First-principles data

formula, symmetry, functional, energy of formation [eV per atom]
hexagonal ZrPd2Be3, P6/mmm, r2SCAN+rVV10, -0.5
tetragonal Al8Si15As9, P-4m2, DFT (r2SCAN), -0.3
monoclinic KCuGeS3, C2/c, DFT (r2SCAN), -0.8
tetragonal Ag4SO4, I-42m, DFT (r2SCAN), -0.7